optB88-vdW on rev-vdW-DF2 geometries predicts that an ordered monolayer of the alkyne C8H6 (R-C≡CH → RCC* + ½ H2, R = phenyl) on bare Al(111) (3.63 molecules per nm², 1 per cell) (remark: not checked against measurements; noisy by about 0.05 eV) has a Φ_bare of 4.23 eV.